Simulation summary

According to HSE06, orthorhombic lanthanum cuprate (space group No. 64) has a calculated band-gap energy of 3.26 eV.
According to r2SCAN, orthorhombic Co3 Y1 (space group No. 59) has a calculated band-gap energy of 0.00 eV.
According to r2SCAN+rVV10, trigonal O8 Tc2 Yb1 (space group No. 164) has a calculated band-gap energy of 0.00 eV.
At the HSE06 level, NiPtO4 (space group Cmmm) shows a calculated band-gap energy of 0.00 eV.